Simulation summary

- In2NbCl4F2 (C2/m): r2SCAN+rVV10 electron mass parallel to the a-axis 12 m_0, electron mass parallel to the b-axis 21 m_0
- Ca2ZnSnF8 (P2/m): DFT (r2SCAN) effective electron mass at 9° to the a direction 0.58 m_0, conduction-band effective mass at 9° from the normal to the (001) plane 0.70 m_0, electron mass parallel to the b-axis 1.1 m_0